Calculated properties

When Si2Cl6 adsorbed on a full inhibitor layer of aniline (bound by aniline → C6H6N* + ½ H2; 4.5 per nm²) on TiN(100) (clean surface) (surface cell area 1.78 nm²) is calculated with optB88-vdW//r2SCAN+rVV10 (remark: not checked against measurements; its electronic state is in doubt), the adsorption energy for molecular (undissociated) adsorption, negative if favorable is -0.55 eV.
We ran optB88-vdW//r2SCAN+rVV10 on the reaction Hf(NMe2)4 → Hf(NMe2)3* + NMe2* (Hf(NMe2)4 = tetrakis(dimethylamido)hafnium) at a full inhibitor layer of butanoic acid (bound by nPrCOOH → C4H7O2* + ½ H2; 6.1 per nm²) on clean (111) facet of Cu (surface cell area 1.48 nm²) (remark: not checked against measurements; a lower path may exist; a structure isn't fully relaxed; from a constrained structure, not a true saddle; the inhibitors move aside, over an unknown barrier) and found that its energy of the transition state with respect to the separated reactants is 5.40 eV and its activation barrier relative to the adsorbed state is 6.18 eV.
We ran transition-state theory on optB88-vdW//r2SCAN+rVV10 on the reaction [C8H17S]* + Hf(NMe2)4 → NMe2* + [C8H17S]Hf(NMe2)3 (Hf(NMe2)4 = tetrakis(dimethylamido)hafnium) at a full inhibitor layer of 1-octanethiol (bound by OctSH → C8H17S* + ½ H2; 5.7 per nm²) on bare Ru(0001) (1.57 nm² cell, gas at 10 Pa) (remark: not checked against measurements; an inhibitor lifts off the surface, over an unknown barrier; from a constrained structure, not a true saddle; with estimated vibrations) and found that its log10 of the rate constant from the adsorbed state in s⁻¹ at 250 °C is -73.9.
When tricarbonyl(cycloheptatriene)molybdenum adsorbed on a-HfO2 slab with 6.7 surface OH per nm² (at a gas pressure of 10 Pa, in a 1.19 nm² simulation cell) is calculated with transition-state theory on ωB97M-V//r2SCAN+rVV10 (remark: not checked against measurements; one patch of a glass that a learned potential made), the log10 of the fractional coverage of physisorbed or chemisorbed intact molecules in equilibrium with the gas at 250 °C, not counting reactions is -3.2.